Simulation summary

With r2SCAN+rVV10 with HSE06 band edges, we obtain for Se on I's site in alpha-ZrI2 [P21/m] (site 2e at 0.95 0.25 0.65, in the growth that favours it most) a formation energy for E_F in the middle of the band gap of 0.68 eV.